HSE06 ΔSCF on r2SCAN+rVV10 geometries run on hydroxylated (-111) facet of m-HfO2 bearing 2.3 terminal and 2.3 bridging OH groups plus 2.3 adsorbed H2O per nm², surface Hf atom (bonded to 6 O, and to O of the adsorbate; 2.0 Å below the adsorbate-free surface's top heavy atom) beside intact adsorbed H2O, θ = 0.76 nm⁻² (remark: its lab check passed, but had no case like this; less sure for a transition metal in a compound) finished: ΔBE(Hf 4f7/2) vs. the substrate peak = 0.28 eV